Computed values

At the PET-OMAD-S (machine-learned potential) level, InAl$_5$As$_4$Sb$_2$ in P3m1 shows a shear modulus (Hill average) of 28.19 GPa, a Young's modulus (Hill average) of 72.76 GPa, an elastic constant C11 of 93.89 GPa, an elastic constant C12 of 42.42 GPa, an elastic constant C13 of 32.21 GPa and an elastic constant C33 of 120.7 GPa.

According to MACE-MPA-0 (machine-learned potential), VCrIr$_3$Mn$_3$ in P$\bar{6}$m2 has a shear modulus (Hill average) of 106.1 GPa, a Young's modulus (Hill average) of 267.4 GPa, an elastic constant C11 of 344.5 GPa, an elastic constant C12 of 109.5 GPa, an elastic constant C13 of 97.63 GPa and an elastic constant C33 of 375.9 GPa.

At the PET-MAD-S 1.6 (machine-learned potential) level, PbGeSeTe in R3m shows a shear modulus (Hill average) of 16.76 GPa, a Young's modulus (Hill average) of 41.81 GPa, an elastic constant C11 of 64.82 GPa, an elastic constant C12 of 16.68 GPa, an elastic constant C13 of 20.33 GPa and an elastic constant C33 of 26.58 GPa.

According to EAM (force field), ZrPd4Pt4 in Cm has a shear modulus (Hill average) of 37.19 GPa, a Young's modulus (Hill average) of 105.3 GPa, a highest zone-centre vibration of the computed cell of 213.2 cm⁻¹, an energy of mixing from ZrPt8 and ZrPd8 in the I4/mmm structure of 5.192 meV/atom, a Poisson's ratio (Hill average) of 0.416 and a longitudinal speed of sound in a polycrystal of 4.134 km/s.

At the PET-OMAD-S (machine-learned potential) level, Mg$_3$HgS$_2$Se$_2$ in Pmm2 shows a shear modulus (Hill average) of 14.38 GPa, a Young's modulus (Hill average) of 39.46 GPa, a highest zone-centre vibration of the computed cell of 331.4 cm⁻¹, a Poisson's ratio (Hill average) of 0.372, a longitudinal speed of sound in a polycrystal of 4.131 km/s and a transverse speed of sound in a polycrystal of 1.865 km/s.

At the PET-OMat-S (machine-learned potential) level, BaZn$_4$Si$_3$ in P4/mmm shows a shear modulus (Hill average) of 42.20 GPa, a Young's modulus (Hill average) of 103.8 GPa, an elastic constant C11 of 110.7 GPa, an elastic constant C12 of 42.80 GPa, an elastic constant C13 of 37.87 GPa and an elastic constant C33 of 117.6 GPa.

At the SevenNet-l3i5 (machine-learned potential) level, HfNiC in P$\bar{6}$2m shows a shear modulus (Hill average) of 60.14 GPa, a Young's modulus (Hill average) of 167.9 GPa, an elastic constant C11 of 346.1 GPa, an elastic constant C12 of 287.5 GPa, an elastic constant C13 of 211.5 GPa and an elastic constant C33 of 325.8 GPa.

According to HSE06 hybrid DFT, Sr$_2$Si$_3$Al in P$\bar{6}$m2 has a shear modulus (Hill average) of 30.43 GPa, a Young's modulus (Hill average) of 76.32 GPa, an elastic constant C11 of 96.07 GPa, an elastic constant C12 of 54.76 GPa, an elastic constant C13 of 23.63 GPa and an elastic constant C33 of 79.68 GPa.

At the r2SCAN meta-GGA level, In2NbVO8 in P2 shows a shear modulus (Hill average) of 59.32 GPa, a Young's modulus (Hill average) of 160.2 GPa, a highest zone-centre vibration of the computed cell of 818.0 cm⁻¹, a Poisson's ratio (Hill average) of 0.351, a longitudinal speed of sound in a polycrystal of 6.568 km/s and a transverse speed of sound in a polycrystal of 3.148 km/s.

At the DFT (PBEsol) level, LaRhP in P6$_3$/mmc shows a shear modulus (Hill average) of 37.49 GPa, a Young's modulus (Hill average) of 102.3 GPa, an elastic constant C11 of 205.7 GPa, an elastic constant C12 of 142.8 GPa, an elastic constant C13 of 80.08 GPa and an elastic constant C33 of 153.9 GPa.

According to SevenNet-l3i5 (machine-learned potential), Ca$_2$AuB in R3m has a shear modulus (Hill average) of 12.37 GPa, a Young's modulus (Hill average) of 32.01 GPa, an elastic constant C11 of 64.01 GPa, an elastic constant C12 of 17.49 GPa, an elastic constant C13 of 12.78 GPa and an elastic constant C33 of 32.61 GPa.

At the PET-OMAD-S (machine-learned potential) level, Tl$_2$SnMg$_2$Te$_4$ in C2/m shows a shear modulus (Hill average) of 12.60 GPa, a Young's modulus (Hill average) of 31.99 GPa, a Poisson's ratio (Hill average) of 0.269, a longitudinal speed of sound in a polycrystal of 2.516 km/s, a transverse speed of sound in a polycrystal of 1.414 km/s and an elastic Debye temperature of 147.9 K.

At the PET-OMAD-S (machine-learned potential) level, Zr$_3$Ti$_3$Sn$_2$Si in P$\bar{6}$2m shows a shear modulus (Hill average) of 56.17 GPa, a Young's modulus (Hill average) of 143.6 GPa, an elastic constant C11 of 176.9 GPa, an elastic constant C12 of 69.85 GPa, an elastic constant C13 of 85.62 GPa and an elastic constant C33 of 137.7 GPa.

According to PET-OMAD-S (machine-learned potential), ordered Sn$_{0.4}$Ge$_{0.6}$ in Imma has a shear modulus (Hill average) of 24.97 GPa, a Young's modulus (Hill average) of 64.42 GPa, a Poisson's ratio (Hill average) of 0.290, a Vickers hardness (empirical estimate) of 3.770 GPa, a longitudinal speed of sound in a polycrystal of 3.910 km/s and a transverse speed of sound in a polycrystal of 2.127 km/s.

According to MACE-MPA-0 (machine-learned potential), LaSc2NO2 in P-3m1 has a shear modulus (Hill average) of 103.8 GPa, a Young's modulus (Hill average) of 258.7 GPa, an elastic constant C11 of 304.4 GPa, an elastic constant C12 of 90.71 GPa, an elastic constant C13 of 101.3 GPa and an elastic constant C33 of 330.0 GPa.

According to PET-OMAD-S (machine-learned potential), Cd$_3$Sn$_2$Te$_5$ in C2/m has a shear modulus (Hill average) of 22.43 GPa, a Young's modulus (Hill average) of 58.52 GPa, a Poisson's ratio (Hill average) of 0.304, a longitudinal speed of sound in a polycrystal of 3.350 km/s, a transverse speed of sound in a polycrystal of 1.776 km/s and an elastic Debye temperature of 193.9 K.